formula, functional, remark, "shortest Hf-N distance (adsorbate Hf, surface N) [Å]", nearest-neighbour distance from adsorbate Hf to surface Hf [Å], "shortest I-Hf distance (adsorbate I, surface Hf) [Å]", "shortest N-Hf distance (adsorbate N, surface Hf) [Å]", longest intra-adsorbate Hf-I bond length [Å], I–H bond length in the adsorbate [Å]
Hf(NH2)(HI)I adsorbed on Hf/N-terminated HfN(100), rev-vdW-DF2, "some starts fell apart, so it may be short-lived", 2.11, 3.05, 3.03, 2.26, 2.91, 1.92